First-principles data

| Crystal | System | Functional | Remark | C_Q(¹⁷O) [MHz] | Quadrupole asymmetry parameter η |
|---|---|---|---|---|---|
| melt-quenched amorphous InGaZnO4 (quench rate 270 K/ps) | O atom (bonded to 1 In, 1 Ga and 1 Zn; 2.93 Å from the defect) at interstitial H (charge -1; as H on metal; nearest metals Ga at 1.6 Å, Zn at 3.0 Å, In at 3.0 Å, Zn at 3.1 Å and Ga at 3.2 Å) | DFT (r2SCAN) | such values missed their lab check; a learned potential made the glass; usually not the lowest form at this charge; includes a lasting rearrangement of the glass | 4.78 | 0.65 |
| non-crystalline In–Ga–Zn oxide with [In]:[Ga]:[Zn] = 5:1:6 | O atom (bonded to 4 Zn; 3.12 Å from the defect) at interstitial H (charge +1; as a hydroxyl; nearest metals Zn at 2.6 Å, In at 2.7 Å, In at 2.7 Å, In at 2.9 Å and Zn at 2.9 Å) | DFT (r2SCAN) | such values missed their lab check; a learned potential made the glass | 2.69 | 0.89 |